Simulation summary

BaCaF2Br2 in R3m was studied in PBE+D3, where its formation energy equals -3.29 eV/atom.
Within DFT-HSE06, Ag$_4$HfSe$_2$S$_2$ in P$\bar{4}$2$_1$m, No. 113 is found to have a calculated band gap of 2.07 eV.
FeCo$_4$Ni in P3m1, No. 156 (biaxially strained by +1% in the (0001) plane, cell otherwise fixed) was studied in EAM (force field), where its energy relative to the unstrained cell equals 2.692 meV/atom and its mean in-plane stress, positive in tension equals 3.752 GPa.
Within DFT-r2SCAN, RbAgBr$_2$ in P$\bar{3}$m1, No. 164 (remark: doubtful: it includes the strain energy of another functional's geometry) is found to have a formation energy of -1.25 eV/atom.